Simulation summary

compound, system, method, remark, desorption energy E_des of the volatile product [eV]
β-Si3N4(0001) with NH2 and NH coverages of 6.0 and 6.0 nm⁻², "etch step (*N)2(*NH)Si(OH) + H2O(g) + NH3(g) → (*N)(*NH)Si(OH)2 + *NH + NH3(g) (H2O breaking the Si-N back bond (to *N), with NH3 as the proton's relay), supercell cross-section 1.50 nm²", RPBE//r²SCAN+rVV10, not checked against measurements; a better way to the gas may need less, 0.06